Within r2SCAN+rVV10, ordered SnTa₀.₅Nb₀.₅Te₂ [P6̄m2] is found to have a permittivity at 633 nm (ε1) of 6.6 and a permittivity at 633 nm (ε2) of 14.